Calculated properties

compound	case	method	remark	result
Ge(100)-(2×1):H with one H per dimer atom	reaction MoOCl4 → MoOCl3* + Cl*, supercell area of 1.28 nm²	r2SCAN+rVV10	this method missed its lab check on barriers; the saddle may be that of another motion	transition-state energy (relative to the separated reactants) -0.08 eV
clean (100)-oriented TiN surface	reaction HfCl4 → HfCl3* + Cl* at a full inhibitor layer of ethanol (bound by EtOH → C2H5O* + ½ H2; 6.7 per nm²), less one molecule per cell,, lateral cell area 1.78 nm², under 10 Pa of gas	transition-state theory on optB88-vdW//r2SCAN+rVV10	not checked against measurements; from a constrained structure, not a true saddle; the rate leaves out the wait in a deeper state, so may be far too fast; the top may be a constrained point on the way into the layer; with estimated vibrations	Arrhenius activation energy of the reaction from the adsorbed state (250 °C) 0.27 eV; log10 of the reverse rate constant in s⁻¹ (250 °C) -8.0; log10 of the reaction probability per collision (250 °C) -1.6
a-HfO<sub>2</sub> (6.7 OH/nm²)	reaction O-H* + Hf(NMe2)4 → O-Hf(NMe2)3* + HNMe2 (Hf(NMe2)4 = tetrakis(dimethylamido)hafnium) at a full inhibitor layer of isopropanol (bound by iPrOH + OH* → C3H7O* + H2O; 5.0 per nm²), less one molecule per cell,, lateral cell area 1.19 nm², under 10 Pa of gas	transition-state theory on rev-vdW-DF2//r2SCAN+rVV10	not checked against measurements; one patch of a glass that a learned potential made; with estimated vibrations	log10 of the net rate per site in s⁻¹, ignoring competing reactions (150 °C) -29.9; log10 of the net rate per site in s⁻¹, ignoring competing reactions (250 °C) -25.2; log10 of the net rate per site in s⁻¹, ignoring competing reactions (350 °C) -22.0
amorphous Al2O3 with 7.2 F per nm²	reaction Hf(MeCp)2Me(OMe) → Hf(MeCp)2(OMe)* + Me* (Hf(MeCp)2Me(OMe) = methoxo(methyl)bis(methylcyclopentadienyl)hafnium), 2.22 nm² cell, gas at 10 Pa	transition-state theory on ωB97M-V//r2SCAN+rVV10	r2SCAN+rVV10 missed its lab check on sticking probabilities; a lower path may exist; a structure isn't fully relaxed; one patch of a glass that a learned potential made; the product can fall back, so it assumes a further step that takes 1 s; the slab has a lower form; with estimated vibrations	log10 of the net rate per site in s⁻¹, ignoring competing reactions (150 °C) -10.8; log10 of the net rate per site in s⁻¹, ignoring competing reactions (250 °C) -8.7; log10 of the net rate per site in s⁻¹, ignoring competing reactions (350 °C) -7.3; log10 of the net rate per site in s⁻¹, ignoring competing reactions (450 °C) -7.4
clean (10-10) surface of ruthenium	tetrakis(dimethylamido)hafnium adsorbed, supercell area of 0.92 nm²	transition-state theory on optB88-vdW//r2SCAN+rVV10	not checked against measurements; crowded by its periodic images; its electronic state is in doubt; r2SCAN+rVV10's magnetism here may be an artefact	Arrhenius activation energy of molecular desorption (250 °C) 4.08 eV; log10 of the rate constant of molecular desorption in s⁻¹ (150 °C) -25.0; log10 of the rate constant of molecular desorption in s⁻¹ (250 °C) -15.7; log10 of the rate constant of molecular desorption in s⁻¹ (350 °C) -9.4; log10 of the rate constant of molecular desorption in s⁻¹ (450 °C) -4.8
methylated amorphous SiO<sub>2</sub> as a model for SiOCH, with 2.8 Si–CH<sub>3</sub> nm⁻² and 1.4 OH nm⁻²	reaction O-H* + Ir(MeCp)(chd) → O-Ir(MeCp)(chd·H)* (Ir(MeCp)(chd) = (1,3-cyclohexadiene)(methylcyclopentadienyl)iridium), supercell area of 1.45 nm²	r2SCAN+rVV10	this method missed its lab check on barriers; one patch of a glass that a learned potential made; the slab may have a lower form	activation barrier (from the adsorbed state) 1.40 eV; transition-state energy (relative to the separated reactants) 0.59 eV
clean (110) surface of tungsten	reaction Hf(MeCp)2Me2 → Hf(MeCp)Me2* + MeCp* (Hf(MeCp)2Me2 = dimethylbis(methylcyclopentadienyl)hafnium) at a full inhibitor layer of aniline (bound by aniline → C6H6N* + ½ H2; 2.7 per nm²), lateral cell area 1.48 nm², under 10 Pa of gas	transition-state theory on optB88-vdW//r2SCAN+rVV10	not checked against measurements; from a constrained structure, not a true saddle; the inhibitors move aside, over an unknown barrier; with estimated vibrations	log10 of the rate constant of the reaction from the adsorbed state in s⁻¹ (250 °C) -45.0
amorphous MoO3 with 4.1 OH per nm² (a model of molybdenum's native oxide)	reaction O-[C4H12NSi]* + MoO2Cl2 → O-MoO2Cl* + [C4H12NSi]Cl at a full inhibitor layer of bis(dimethylamino)dimethylsilane (bound by SiMe2(NMe2)2 + H* → SiC4H12N* + C2H7N; 2.0 per nm²), less one molecule per cell,, 1.46 nm² cell, gas at 10 Pa	transition-state theory on optB88-vdW//r2SCAN+rVV10	not checked against measurements; one patch of a glass that a learned potential made; with estimated vibrations	log10 of the net rate per site in s⁻¹, ignoring competing reactions (250 °C) -7.1; log10 of the net rate per site in s⁻¹, ignoring competing reactions (400 °C) -5.6; log10 of the net rate per site in s⁻¹, ignoring competing reactions (550 °C) -4.7
bare Cu(111)	reaction [C6H6N]* + Ta(NtBu)(NMe2)3 → NMe2* + [C6H6N]Ta(NtBu)(NMe2)2 (Ta(NtBu)(NMe2)3 = (tert-butylimido)tris(dimethylamido)tantalum) at a full inhibitor layer of aniline (bound by aniline → C6H6N* + ½ H2; 5.4 per nm²), less one molecule per cell,, 1.48 nm² cell	r2SCAN+rVV10	not checked against measurements; a surface atom is drawn up, over an unknown barrier	reaction energy (from the separated reactants to the adsorbed products) 0.87 eV; reaction energy (from the separated reactants to the separated products) 2.20 eV
Mo(110), with half a layer of O in threefold hollows (2×1)	tetrakis(ethylmethylamido)hafnium adsorbed, 1.12 nm² cell, gas at 10 Pa	transition-state theory on rev-vdW-DF2//r2SCAN+rVV10	not checked against measurements; crowded by its periodic images	log10 of the equilibrium fractional coverage by the intact molecule, ignoring reactions (250 °C) 0.0
a-Si<sub>3</sub>N<sub>4</sub> with an areal density of 4.3 per nm² for NH<sub>2</sub> and 4.3 per nm² for NH	reaction N-H* + SiHCl3 → N-SiHCl2* + HCl, supercell area of 1.16 nm²	ωB97M-V//r2SCAN+rVV10 with a CCSD(T) cluster correction	r2SCAN+rVV10 missed its lab check on barriers; a lower path may exist; an adduct forms first, over the path's highest saddle; its edge-sharing tetrahedra may be unusually reactive; one patch of a glass that a learned potential made; the slab has a lower form	transition-state energy (relative to the separated reactants, after an earlier step) -0.27 eV
Si(100)-(2×1), with one NH2 and one H on each dimer, and every NH2 on the same side of the row	reaction Si-H* + RuO4 → Si-(RuO4·H)*, 1.18 nm² cell	HSE06-D3(BJ)//r2SCAN+rVV10	r2SCAN+rVV10 missed its lab check on barriers; a lower path may exist; its electronic state is in doubt	transition-state energy (relative to the separated reactants) -0.49 eV
clean (0001) surface of cobalt	reaction MoCl5 → MoCl4* + Cl* at a full inhibitor layer of trimethoxy(propyl)silane (bound by Si(nPr)(OMe)3 → SiC6H15O3* + ½ H2; 1.4 per nm²), less one molecule per cell,, lateral cell area 1.47 nm², under 10 Pa of gas	transition-state theory on optB88-vdW//r2SCAN+rVV10	not checked against measurements; an unconfirmed saddle; its electronic state is in doubt; other bonds change too; the product can fall back, so it assumes a further step that takes 1 s; with estimated vibrations	log10 of the net rate per site in s⁻¹, ignoring competing reactions (250 °C) 4.1; log10 of the net rate per site in s⁻¹, ignoring competing reactions (400 °C) 3.8; log10 of the net rate per site in s⁻¹, ignoring competing reactions (550 °C) 3.3
amorphous WO3 with 4.1 OH per nm² (a model of tungsten's native oxide), carrying the product of O-H* + Mo(NtBu)2(NMe2)2 → O-Mo(NtBu)2(NMe2)* + HNMe2	H2 adsorbed, 1.46 nm² cell	transition-state theory on rev-vdW-DF2//r2SCAN+rVV10	not checked against measurements; one patch of a glass that a learned potential made; the precursor's own reaction is doubtful	log10 of the rate constant of molecular desorption in s⁻¹ (350 °C) 13.1; log10 of the rate constant of molecular desorption in s⁻¹ (450 °C) 13.1